Relaxed structures from a DFT study of the Te vacancy at the Cd core of the 30° Shockley partial in CdTe (F-43m)

They can include metastable forms and reference structures, such as a clean host or a free molecule. Learned potentials proposed many of the starting structures, and made any amorphous part.

The defect in the dipole's cell (Cd288Te287, charge -2), relaxed in r2SCAN:
575
Lattice="24.8616 -22.7179 1.0841 23.4425 22.7179 -1.3517 0 0 18.5481" pbc="T T T"
Te 14.392 10.842 -0.662
Cd 33.211 11.822 -0.646
Te 19.81 7.077 -0.477
Cd 30.59 8.043 -0.489
Te 22.472 10.861 -0.477
Te 30.531 10.876 -0.538
Cd 17.072 11.802 -0.544
Cd 25.155 11.811 -0.476
Te 17.101 14.664 -0.543
Te 25.163 14.653 -0.46
Cd 19.794 15.598 -0.466
Cd 27.846 15.613 -0.505
Te 27.913 7.091 -0.427
Cd 22.492 8.014 -0.43
Te 19.842 18.445 -0.385
Te 27.885 18.45 -0.426
Cd 22.538 19.394 -0.377
Te 25.357 3.32 -0.308
Te 33.762 3.404 -0.252
Cd 28.033 4.253 -0.308
Cd 36.663 4.258 -0.204
Te 31.007 -0.431 -0.086
Cd 17.448 0.385 -0.054
Cd 25.543 0.487 -0.125
Cd 33.666 0.584 0.047
Te 20.362 -4.236 0.124
Te 28.453 -4.221 0.072
Cd 23.023 -3.292 0.061
Cd 31.136 -3.272 0.125
Te 33.914 -8.009 0.241
Te 36.595 -4.143 0.225
Te 17.767 -8.028 0.333
Cd 36.591 -7.01 0.333
Cd 15.041 -3.246 0.337
Cd 12.416 -7.089 0.606
Cd 39.223 -3.015 0.619
Te 9.744 -8.068 0.732
Te 12.397 -4.287 0.681
Cd 7.129 -3.287 0.844
Te 47.538 -0.478 0.846
Te 39.157 -0.141 0.862
Cd 44.879 0.491 0.9
Cd 39.213 4.272 0.91
Te 7.22 -0.451 0.961
Cd 4.581 0.502 1.079
Te 4.857 3.338 1.314
Cd 7.581 4.259 1.33
Te 7.648 7.115 1.436
Te 39.89 7.078 1.363
Te 13.117 3.188 1.616
Cd 10.365 7.998 1.554
Cd 34.644 8.005 1.625
Te 34.556 10.844 1.647
Cd 13.061 11.83 1.645
Te 15.758 7.052 1.74
Cd 15.777 4.182 1.789
Te 31.946 7.09 1.809
Cd 18.437 8.001 1.833
Te 18.431 10.861 1.78
Te 26.505 10.87 1.84
Cd 21.117 11.798 1.837
Cd 29.185 11.824 1.782
Te 21.139 14.647 1.848
Te 29.178 14.659 1.806
Te 21.282 3.317 1.949
Cd 32.116 4.252 1.916
Te 23.866 7.09 1.893
Cd 26.546 8.03 1.88
Cd 23.824 15.6 1.861
Te 23.872 18.443 1.935
Cd 26.562 19.408 1.9
Cd 13.589 0.313 1.987
Te 29.422 3.315 1.997
Cd 23.958 4.248 1.99
Cd 37.216 2.132 2.136
Te 26.899 -0.468 2.199
Cd 21.518 0.486 2.181
Cd 29.561 0.483 2.184
Te 18.878 -0.476 2.259
Te 35.175 -0.314 2.276
Cd 24.339 -18.436 2.43
Te 24.386 -4.243 2.383
Te 32.519 -4.216 2.449
Cd 19.005 -3.304 2.449
Cd 27.06 -3.304 2.377
Te 21.655 -19.398 2.498
Te 24.452 -15.597 2.509
Cd 27.138 -14.649 2.488
Te 27.172 -11.803 2.515
Cd 29.858 -10.861 2.535
Te 21.776 -8.028 2.535
Te 29.86 -8.012 2.493
Cd 24.446 -7.08 2.48
Cd 32.548 -7.07 2.549
Cd 35.168 -3.142 2.475
Cd 19.09 -14.654 2.587
Te 35.241 -11.85 2.622
Te 19.124 -11.82 2.646
Cd 21.792 -10.863 2.556
Te 16.369 -4.29 2.619
Te 37.93 -8.016 2.657
Cd 16.413 -7.106 2.663
Cd 13.768 -10.879 2.836
Cd 40.605 -7.036 2.823
Te 13.749 -8.06 2.904
Te 40.623 -4.168 2.861
Cd 11.118 -3.285 3.027
Cd 43.34 -3.282 2.997
Cd 8.417 -7.098 3.054
Te 8.436 -4.272 3.141
Cd 40.788 0.602 3.08
Te 43.44 -0.434 3.18
Te 11.182 -0.477 3.326
Cd 8.571 0.533 3.261
Te 40.817 3.433 3.328
Te 3.236 -0.466 3.388
Cd 0.581 0.49 3.435
Cd 43.559 4.273 3.358
Te 8.942 3.347 3.656
Cd 38.526 8.02 3.66
Cd 36.072 3.89 3.908
Cd 11.714 4.186 3.865
Te 35.951 6.844 3.863
Te 11.697 7.056 3.896
Te 14.399 10.853 3.976
Cd 33.207 11.821 3.956
Cd 14.393 7.977 4.053
Cd 30.577 8.031 4.11
Te 30.528 10.869 4.089
Cd 17.075 11.821 4.084
Te 17.089 14.684 4.06
Cd 27.846 15.615 4.13
Te 17.216 3.292 4.152
Te 19.816 7.086 4.164
Te 27.902 7.087 4.2
Cd 22.498 8.018 4.207
Te 22.473 10.864 4.159
Cd 25.156 11.81 4.159
Te 25.163 14.652 4.175
Cd 19.787 15.601 4.157
Te 19.836 18.452 4.215
Te 27.884 18.451 4.207
Te 25.339 3.312 4.316
Te 33.299 3.295 4.314
Cd 19.889 4.235 4.256
Cd 28.015 4.25 4.285
Cd 22.534 19.403 4.253
Cd 33.495 0.471 4.383
Te 14.902 -0.504 4.495
Te 22.881 -0.469 4.508
Te 30.863 -0.514 4.529
Cd 25.539 0.479 4.506
Cd 17.523 0.477 4.58
Te 25.68 -19.393 4.731
Cd 28.379 -18.439 4.719
Te 28.412 -4.264 4.708
Cd 23.02 -3.303 4.696
Cd 31.096 -3.341 4.745
Te 28.475 -15.593 4.803
Cd 23.093 -14.668 4.826
Cd 31.176 -14.664 4.841
Cd 25.807 -10.878 4.831
Te 25.795 -8.036 4.801
Cd 28.475 -7.105 4.803
Te 20.364 -4.262 4.765
Te 36.594 -4.169 4.823
Te 20.415 -15.618 4.897
Te 23.13 -11.825 4.869
Te 31.206 -11.81 4.856
Cd 33.906 -10.895 4.939
Te 33.909 -8.03 4.876
Cd 20.413 -7.093 4.855
Cd 15.022 -3.288 4.936
Cd 17.763 -10.898 4.971
Te 17.756 -8.069 4.973
Cd 36.583 -7.034 4.957
Te 15.098 -11.863 5.131
Cd 12.415 -7.103 5.238
Cd 39.295 -3.317 5.23
Te 12.39 -4.293 5.338
Te 9.74 -8.071 5.361
Cd 7.131 -3.294 5.47
Te 39.574 -0.458 5.505
Te 47.511 -0.468 5.468
Cd 44.846 0.502 5.494
Te 7.234 -0.456 5.583
Cd 4.593 0.501 5.71
Cd 12.495 0.304 5.826
Te 4.866 3.336 5.944
Cd 39.899 4.346 5.851
Cd 7.596 4.251 5.987
Te 39.893 7.164 6.008
Te 7.65 7.107 6.079
Cd 34.623 7.961 6.12
Cd 37.203 0.771 6.202
Te 13.036 3.175 6.184
Cd 10.371 7.973 6.234
Te 34.551 10.814 6.236
Cd 13.052 11.819 6.281
Cd 15.749 4.088 6.449
Te 15.737 6.988 6.38
Te 31.922 7.103 6.437
Te 18.42 10.843 6.407
Cd 29.183 11.818 6.408
Te 29.173 14.653 6.44
Te 37.253 3.503 6.488
Te 23.868 7.088 6.531
Cd 18.408 7.976 6.47
Cd 26.547 8.026 6.517
Te 26.504 10.866 6.476
Cd 21.106 11.788 6.473
Te 21.129 14.641 6.474
Cd 23.818 15.593 6.494
Cd 26.561 19.405 6.534
Te 21.285 3.314 6.592
Cd 23.959 4.246 6.624
Cd 31.934 4.28 6.569
Te 23.87 18.438 6.561
Te 29.296 3.294 6.654
Te 26.874 -0.484 6.844
Te 34.831 -0.495 6.829
Cd 21.523 0.479 6.814
Cd 29.535 0.47 6.831
Te 18.884 -0.474 6.89
Te 21.567 -19.38 7.006
Cd 24.274 -18.449 7.012
Te 24.375 -4.25 7.024
Cd 27.048 -3.317 7.015
Te 24.435 -15.61 7.137
Cd 27.123 -14.663 7.119
Te 27.159 -11.817 7.149
Te 29.841 -8.034 7.129
Cd 24.443 -7.086 7.116
Te 32.491 -4.259 7.082
Cd 18.985 -3.306 7.067
Cd 35.187 -3.329 7.119
Cd 19.123 -14.631 7.227
Cd 21.799 -10.86 7.191
Cd 29.847 -10.882 7.169
Te 21.772 -8.028 7.175
Cd 32.53 -7.11 7.183
Te 16.351 -4.284 7.249
Te 35.237 -11.87 7.269
Te 19.128 -11.805 7.288
Te 37.927 -8.03 7.29
Cd 16.408 -7.097 7.286
Cd 13.759 -10.892 7.45
Te 13.748 -8.072 7.535
Cd 40.623 -7.118 7.483
Te 40.671 -4.259 7.546
Cd 43.384 -3.341 7.638
Cd 8.411 -7.1 7.686
Cd 11.077 -3.229 7.655
Te 8.418 -4.278 7.778
Te 43.572 -0.498 7.841
Cd 40.949 0.531 7.825
Cd 8.634 0.423 7.899
Te 3.235 -0.466 8.013
Te 11.225 -0.495 8.147
Cd 0.578 0.491 8.053
Te 41.18 3.336 8.171
Te 8.923 3.281 8.303
Cd 38.582 8.098 8.347
Cd 11.696 4.041 8.52
Te 11.702 6.959 8.547
Te 35.884 7.232 8.567
Te 14.39 10.833 8.609
Cd 33.212 11.807 8.553
Cd 35.817 4.446 8.733
Cd 14.372 7.958 8.676
Te 30.527 10.88 8.725
Cd 17.074 11.78 8.726
Te 17.102 14.641 8.722
Te 17.212 3.244 8.8
Te 19.812 7.078 8.797
Te 27.902 7.093 8.843
Cd 22.497 8.01 8.846
Cd 30.573 8.051 8.756
Te 22.471 10.859 8.795
Cd 25.156 11.805 8.797
Te 25.158 14.649 8.81
Cd 19.796 15.575 8.801
Cd 27.843 15.608 8.766
Te 27.879 18.446 8.845
Te 33.257 3.324 8.921
Cd 19.871 4.223 8.893
Te 19.857 18.424 8.873
Cd 22.553 19.383 8.895
Te 14.865 -0.551 8.964
Te 25.304 3.306 8.972
Cd 27.962 4.259 8.966
Cd 33.503 0.514 9.144
Te 22.869 -0.469 9.154
Te 30.877 -0.5 9.171
Cd 17.451 0.383 9.221
Cd 25.526 0.474 9.152
Te 25.65 -19.388 9.32
Cd 28.357 -18.447 9.332
Te 28.419 -4.257 9.344
Cd 23.01 -3.302 9.334
Cd 20.415 -18.435 9.418
Te 28.465 -15.6 9.435
Te 25.8 -8.028 9.438
Cd 28.481 -7.099 9.442
Te 20.351 -4.245 9.398
Cd 31.104 -3.337 9.383
Te 20.452 -15.601 9.537
Cd 31.163 -14.667 9.473
Cd 23.126 -14.647 9.467
Te 23.143 -11.81 9.507
Te 31.2 -11.813 9.492
Cd 25.821 -10.869 9.47
Te 33.904 -8.031 9.515
Cd 20.418 -7.073 9.494
Te 36.607 -4.197 9.483
Cd 17.787 -10.859 9.613
Cd 33.897 -10.892 9.571
Te 17.758 -8.036 9.608
Cd 36.59 -7.073 9.6
Cd 15.039 -3.249 9.607
Te 15.114 -11.797 9.77
Cd 12.415 -7.095 9.868
Cd 39.315 -3.356 9.877
Te 9.745 -8.08 9.981
Te 12.396 -4.293 9.95
Cd 7.124 -3.292 10.114
Te 47.575 -0.491 10.115
Te 7.214 -0.454 10.232
Te 39.587 -0.487 10.16
Cd 44.924 0.48 10.167
Cd 4.574 0.5 10.347
Cd 39.956 4.376 10.514
Te 4.844 3.338 10.567
Cd 7.571 4.253 10.597
Te 7.642 7.109 10.707
Te 39.918 7.181 10.66
Cd 10.36 7.988 10.826
Cd 37.23 0.768 10.855
Te 13.118 3.189 10.89
Cd 34.542 8.141 10.906
Te 34.529 10.952 10.912
Cd 13.057 11.806 10.92
Te 37.273 3.516 10.969
Te 15.758 7.051 11.015
Cd 15.779 4.182 11.064
Te 31.904 7.116 11.09
Cd 18.438 8.001 11.109
Te 18.427 10.861 11.062
Te 26.51 10.867 11.116
Cd 21.116 11.792 11.112
Cd 29.192 11.82 11.058
Te 21.134 14.642 11.126
Te 29.18 14.656 11.077
Cd 23.823 15.592 11.136
Te 21.291 3.322 11.237
Cd 31.938 4.292 11.242
Te 23.872 7.091 11.174
Cd 26.553 8.026 11.168
Te 23.872 18.435 11.214
Cd 26.563 19.402 11.175
Cd 13.59 0.314 11.259
Te 29.306 3.3 11.301
Cd 23.971 4.249 11.301
Te 18.881 -0.47 11.536
Te 26.88 -0.479 11.483
Te 34.865 -0.489 11.497
Cd 21.522 0.49 11.464
Cd 29.538 0.473 11.48
Te 21.712 -19.409 11.73
Cd 24.391 -18.439 11.68
Te 32.492 -4.253 11.722
Te 24.379 -4.245 11.658
Cd 19.008 -3.298 11.725
Cd 27.051 -3.313 11.652
Te 24.459 -15.599 11.78
Cd 27.143 -14.652 11.762
Te 27.169 -11.807 11.789
Cd 21.809 -10.852 11.83
Cd 29.856 -10.875 11.811
Te 21.777 -8.02 11.809
Te 29.846 -8.026 11.769
Cd 24.448 -7.08 11.754
Cd 32.535 -7.109 11.828
Cd 35.188 -3.347 11.775
Cd 19.159 -14.623 11.871
Te 35.234 -11.861 11.897
Te 19.138 -11.797 11.924
Te 37.931 -8.042 11.937
Cd 16.417 -7.093 11.937
Te 16.37 -4.279 11.894
Cd 13.777 -10.863 12.106
Cd 40.628 -7.133 12.129
Te 13.753 -8.045 12.175
Te 40.678 -4.274 12.2
Cd 8.422 -7.108 12.31
Cd 43.391 -3.351 12.285
Cd 11.117 -3.284 12.294
Te 8.436 -4.279 12.408
Te 43.587 -0.507 12.478
Cd 8.567 0.531 12.532
Cd 40.966 0.524 12.501
Te 11.18 -0.476 12.594
Te 3.248 -0.472 12.665
Cd 0.594 0.486 12.72
Te 41.203 3.329 12.813
Te 8.934 3.346 12.926
Cd 38.598 8.095 13.022
Cd 11.707 4.184 13.136
Te 11.694 7.055 13.17
Te 35.902 7.217 13.207
Cd 35.869 4.416 13.288
Cd 14.39 7.974 13.328
Te 14.396 10.849 13.257
Cd 33.192 11.856 13.261
Te 17.218 3.297 13.429
Te 19.817 7.09 13.441
Cd 30.581 8.036 13.436
Te 22.475 10.868 13.436
Te 30.529 10.872 13.377
Cd 17.075 11.809 13.378
Cd 25.16 11.81 13.435
Te 17.091 14.671 13.392
Cd 19.791 15.582 13.447
Cd 27.851 15.612 13.404
Cd 19.89 4.24 13.538
Te 27.91 7.087 13.495
Cd 22.501 8.022 13.486
Te 25.166 14.652 13.45
Te 19.845 18.429 13.533
Te 27.887 18.448 13.482
Cd 22.543 19.387 13.542
Te 25.375 3.324 13.629
Te 33.296 3.331 13.56
Cd 28.061 4.254 13.676
Te 14.902 -0.495 13.768
Te 22.897 -0.456 13.79
Te 30.891 -0.49 13.811
Cd 25.557 0.491 13.804
Cd 33.518 0.525 13.834
Cd 17.524 0.483 13.856
Te 25.703 -19.396 13.998
Cd 28.4 -18.441 13.989
Te 20.375 -4.244 14.042
Te 28.423 -4.247 13.982
Cd 23.032 -3.29 13.975
Cd 31.106 -3.325 14.029
Cd 20.431 -18.428 14.068
Te 28.482 -15.594 14.078
Cd 31.181 -14.664 14.117
Cd 23.137 -14.643 14.109
Te 23.149 -11.805 14.145
Te 31.207 -11.81 14.134
Cd 25.826 -10.861 14.109
Te 25.805 -8.02 14.076
Cd 20.431 -7.073 14.134
Cd 28.484 -7.088 14.082
Te 36.613 -4.189 14.129
Te 20.463 -15.597 14.185
Cd 33.907 -10.899 14.217
Te 17.771 -8.036 14.249
Te 33.908 -8.033 14.156
Cd 36.589 -7.06 14.241
Cd 15.024 -3.278 14.211
Cd 17.796 -10.859 14.256
Te 15.123 -11.798 14.411
Cd 12.418 -7.089 14.51
Cd 39.328 -3.343 14.529
Te 9.737 -8.04 14.64
Te 12.391 -4.279 14.61
Cd 7.136 -3.301 14.741
Te 39.624 -0.495 14.819
Te 47.551 -0.486 14.762
Cd 44.89 0.481 14.833
Te 7.238 -0.461 14.857
Cd 4.598 0.501 14.989
Cd 12.489 0.306 15.095
Te 4.868 3.337 15.226
Cd 39.95 4.318 15.169
Cd 7.597 4.253 15.262
Te 39.912 7.151 15.321
Te 7.653 7.11 15.356
Cd 37.263 0.758 15.503
Te 13.03 3.177 15.456
Te 37.271 3.501 15.535
Cd 10.374 7.978 15.51
Cd 34.595 8.083 15.595
Te 34.548 10.91 15.56
Cd 13.055 11.831 15.562
Cd 15.742 4.09 15.721
Te 15.735 6.989 15.656
Te 31.944 7.089 15.746
Cd 18.405 7.976 15.747
Te 18.423 10.841 15.696
Cd 29.186 11.824 15.699
Te 29.176 14.657 15.718
Te 23.873 7.094 15.809
Cd 26.552 8.034 15.807
Te 26.507 10.872 15.754
Cd 21.108 11.789 15.752
Te 21.135 14.64 15.766
Cd 23.822 15.592 15.772
Cd 26.567 19.405 15.812
Te 21.293 3.321 15.871
Cd 23.967 4.253 15.918
Te 23.877 18.435 15.851
Te 29.498 3.338 15.981
Cd 32.217 4.269 16.042
Te 26.934 -0.449 16.129
Cd 21.529 0.488 16.091
Te 18.889 -0.463 16.166
Te 34.879 -0.466 16.158
Cd 29.602 0.505 16.151
Cd 24.387 -18.439 16.326
Te 24.399 -4.228 16.3
Cd 18.994 -3.295 16.344
Cd 27.072 -3.287 16.296
Te 21.712 -19.409 16.384
Te 24.464 -15.598 16.421
Cd 27.146 -14.647 16.398
Te 27.172 -11.802 16.428
Cd 29.857 -10.866 16.447
Te 29.849 -8.018 16.406
Cd 24.458 -7.066 16.395
Te 32.494 -4.24 16.359
Cd 35.186 -3.312 16.417
Cd 19.132 -14.632 16.515
Te 35.241 -11.864 16.548
Cd 21.813 -10.847 16.469
Te 21.788 -8.013 16.451
Cd 32.536 -7.091 16.462
Te 16.358 -4.266 16.524
Te 19.145 -11.801 16.561
Te 37.927 -8.017 16.582
Cd 16.419 -7.076 16.565
Cd 13.774 -10.851 16.739
Te 13.755 -8.035 16.812
Cd 40.607 -7.059 16.792
Te 40.622 -4.196 16.911
Cd 43.35 -3.334 16.93
Cd 11.079 -3.225 16.931
Cd 8.413 -7.096 16.978
Te 8.421 -4.273 17.057
Te 43.526 -0.493 17.131
Cd 8.635 0.425 17.174
Te 3.246 -0.468 17.296
Cd 40.895 0.547 17.261
Te 11.227 -0.49 17.421
Cd 0.59 0.49 17.353
Te 41.192 3.348 17.488
Te 8.923 3.284 17.579
Cd 38.555 8.13 17.671
Cd 11.696 4.045 17.795
Te 11.704 6.964 17.823
Te 35.95 7.063 17.845
Cd 14.373 7.966 17.952
Te 17.204 3.244 18.071
Te 14.864 -0.55 18.239
Cd 19.86 4.222 18.162
Te 22.885 -0.458 18.425
Cd 28.382 -18.441 18.629
Te 25.683 -19.391 18.656
Cd 20.402 -18.424 18.707
Te 28.477 -15.593 18.716
Cd 23.13 -14.635 18.742
Cd 25.83 -10.85 18.747
Te 25.818 -8.008 18.714
Cd 28.498 -7.065 18.72
Te 20.463 -15.591 18.819
Cd 31.173 -14.655 18.751
Te 23.153 -11.798 18.784
Te 31.209 -11.801 18.769
Cd 33.905 -10.87 18.848
Cd 20.427 -7.065 18.769
Cd 17.799 -10.851 18.885
Te 15.124 -11.772 19.042
